Q: What does r2SCAN + spin-orbit coupling give for orthorhombic FrAu2As (Cmcm)?
A: The valence-band spin splitting is 0.00 meV, the valence-band spin-splitting strength αv is 0.00 eV Å, the CB spin splitting is 0.00 meV and the spin-splitting strength α in the conduction band is 0.00 eV Å.

Q: What does r2SCAN + spin-orbit coupling give for LiAcMgSe3 (P21/m)?
A: The valence-band spin splitting is 0.00 meV, the valence-band spin-splitting strength αv is 0.00 eV Å, the CB spin splitting is 0.00 meV and the spin-splitting strength α in the conduction band is 0.00 eV Å.

Task: estimate the r2SCAN + spin-orbit coupling result for triclinic C6H9BrN2O6P2 (P-1).
Answer: valence-band spin splitting 0.00 meV, valence-band spin-splitting strength αv 0.00 eV Å, CB spin splitting 0.00 meV and spin-splitting strength α in the conduction band 0.00 eV Å

Q: What does r2SCAN + spin-orbit coupling give for rhombohedral RaPb(BO3)2 (R-3)?
A: The valence-band spin splitting is 0.00 meV, the valence-band spin-splitting strength αv is 0.00 eV Å, the CB spin splitting is 0.00 meV and the spin-splitting strength α in the conduction band is 0.00 eV Å.